Simulation summary

According to r²SCANh, SnNb2O6 [C2/c] has an enthalpy of formation of -2.59 eV per atom.